Calculations on electrons in Ag9GaS6 [P1] with r2SCAN+SOC (remark: The undoped crystal's own electrons and holes change the coefficient by 10 μV/K or more up to 10¹⁸ per cm³ at 600 K and up to 10¹⁹ at 900 K, and the second set's often at heavier doping and lower temperature too. Those values hang on the gap, and on giving electrons and holes the same relaxation time. r2SCAN usually makes a gap too narrow. HSE06 gives these bands a gap of 0.89 eV) yield a Seebeck coefficient (1e+18 cm⁻³ doping, 900 K) of -190 μV/K, a Seebeck coefficient (1e+19 cm⁻³ doping, 900 K) of -177 μV/K and a Seebeck coefficient (1e+20 cm⁻³ doping, 900 K) of -79 μV/K.
Calculations on n-type conduction in Sr₅(AsO₄)₃F apatite with r2SCAN+SOC yield a Seebeck coefficient (1e+18 cm⁻³ doping, 600 K) of -485 μV/K, a Seebeck coefficient (1e+19 cm⁻³ doping, 600 K) of -289 μV/K and a Seebeck coefficient (1e+20 cm⁻³ doping, 600 K) of -118 μV/K.
Calculations on hexagonal GdCl₃ with r2SCAN and HSE06 yield a low-frequency dielectric constant of 9.2.
Calculations on CuAuAl2Te4 [I-4] with r2SCAN and r2SCAN+rVV10 yield an electronic part of the relative permittivity (ε_el) of 9.37, an ε_ionic of 1.94, a refractive index (RI) of 3.06, a birefringence of 0.028, a reflectivity below the band gap of 0.258 and an electronic polarisability of 39.7 Å³ per formula unit.
Calculations on orthorhombic Cu₂CoO₃ [Pmmn, no. 59] with r2SCAN+U yield an energy above the hull (EAH) of 43 meV atom⁻¹ and a calculated density of 6.39 g/cm3.
Calculations on CaAgF4 [I4/mcm] with r²SCAN yield an E_form of -2.80 eV/atom.
With HSE06+SOC, we obtain for tetragonal Nb₂Co₂InSb [I-42d, no. 122] an intrinsic electrical conductivity in the a direction divided by the relaxation time at 600 K of 0.0013 ×10¹⁸ per Ω m s, an intrinsic electrical conductivity in the a direction divided by the relaxation time at 900 K of 0.045 ×10¹⁸ per Ω m s, a σ_cc/τ at zero doping and T = 600 K of 0.00050 ×10¹⁸ per Ω m s and a σ_cc/τ at zero doping and T = 900 K of 0.019 ×10¹⁸ per Ω m s.
Calculations on tetragonal PbVO₃ with r2SCAN+U yield an energy above the hull (EAH) of 15 meV atom⁻¹, a calculated density of 7.42 g/cm3 and an energy of formation including the spin-orbit interaction of -2.006 eV/atom.